{"formula": "K₂NaCrO₄", "sg": "No. 82", "xc": "r²SCAN+U", "bulk over shear modulus": 3.99, "longitudinal sound speed [km/s]": 4.45, "transverse sound speed [km/s]": 1.93, "mean sound speed [km/s]": 2.18, "Debye temperature [K]": 256, "minimum lattice thermal conductivity [W/(m K)]": 0.72}
{"formula": "Ti3RuIr2", "sg": "P4/mmm", "xc": "r²SCAN", "remark": "metallic, and in good metals electrons carry most of the heat", "bulk over shear modulus": 2.48, "longitudinal sound speed [km/s]": 5.51, "transverse sound speed [km/s]": 2.82, "mean sound speed [km/s]": 3.16, "Debye temperature [K]": 384, "minimum lattice thermal conductivity [W/(m K)]": 1.0}
{"formula": "TiSnO₄", "sg": "No. 65", "xc": "r²SCAN", "bulk over shear modulus": 2.03, "longitudinal sound speed [km/s]": 8.03, "transverse sound speed [km/s]": 4.38, "mean sound speed [km/s]": 4.89, "Debye temperature [K]": 649, "minimum lattice thermal conductivity [W/(m K)]": 1.9}
{"formula": "AgIn(SO₄)₂", "sg": "No. 148", "xc": "r²SCAN", "bulk over shear modulus": 1.84, "longitudinal sound speed [km/s]": 4.07, "transverse sound speed [km/s]": 2.29, "mean sound speed [km/s]": 2.54, "Debye temperature [K]": 328, "minimum lattice thermal conductivity [W/(m K)]": 0.90}
{"formula": "zinc germanium nitride", "sg": "No. 14", "xc": "r²SCAN", "bulk over shear modulus": 2.10, "longitudinal sound speed [km/s]": 6.92, "transverse sound speed [km/s]": 3.74, "mean sound speed [km/s]": 4.17, "Debye temperature [K]": 543, "minimum lattice thermal conductivity [W/(m K)]": 1.5}
{"formula": "BaSrF₄", "sg": "No. 141", "xc": "r²SCAN", "bulk over shear modulus": 2.27, "longitudinal sound speed [km/s]": 4.78, "transverse sound speed [km/s]": 2.52, "mean sound speed [km/s]": 2.82, "Debye temperature [K]": 320, "minimum lattice thermal conductivity [W/(m K)]": 0.80}
{"formula": "CaNi4In", "sg": "F-43m", "xc": "r²SCAN", "remark": "metallic, and in good metals electrons carry most of the heat", "bulk over shear modulus": 2.25, "longitudinal sound speed [km/s]": 5.14, "transverse sound speed [km/s]": 2.72, "mean sound speed [km/s]": 3.04, "Debye temperature [K]": 374, "minimum lattice thermal conductivity [W/(m K)]": 1.0}
{"formula": "MgB2O(OH)6", "sg": "P42/n", "xc": "r²SCAN", "bulk over shear modulus": 1.41, "longitudinal sound speed [km/s]": 6.90, "transverse sound speed [km/s]": 4.17, "mean sound speed [km/s]": 4.61, "Debye temperature [K]": 706, "minimum lattice thermal conductivity [W/(m K)]": 2.2}